Simulation summary

We ran HSE06 on Al3Ru2Mn [P4/mmm, No. 123] and found that its calculated energy gap is 0.00 eV.
We ran HSE06+D3 on CSe2 [R-3m] and found that its calculated energy gap is 3.29 eV.
When CaTeO3 [P21/c] (on the lattice of SrTeO3) is calculated with MS2, the calculated energy gap is 3.87 eV.
We ran DD-PBE0 on C6H18N8O6S2 [P-1] and found that its calculated energy gap is 5.93 eV.